DFT results

- Si at a Σ3(110) twist GB in bcc Mo, most favorable segregation site, 1 solute per 0.84 nm²: r²SCAN shortest Si-Mo distance from the solute 2.66 Å, Bader charge of the Si solute -0.57 e, Voronoi volume of the Si solute 15.5 Å³
- interfacial Si in the Mo(110)/Ti-TiN(111) coincidence interface (Ti-terminated TiN), solute at its lowest-energy site, one per 0.98 nm², with TiN strained 0.2% and -2.7% to fit a 14:13 surface-cell match at 0.8° rotation: r²SCAN (remark: an idealized interface, with no sites tried inside the TiN) shortest Si-Mo distance from the solute 2.65 Å, shortest Si-Ti distance from the solute 2.72 Å, shortest Si-N distance from the solute 3.58 Å, Bader charge of the Si solute -0.84 e, Hirshfeld magnetic moment of the Si solute 0.00 μB, Voronoi volume of the Si solute 15.9 Å³